compound & space group & theory & formation energy from the elements [eV atom⁻¹] & expt. \\
\hline
Mg2FeH6 & Fm-3m & SCAN & -0.4 & formation enthalpy -232.2 kJ/mol \\
Mg3Zn3S4Te2 & P3m1, no. 156 & AM05 & -0.8 & - \\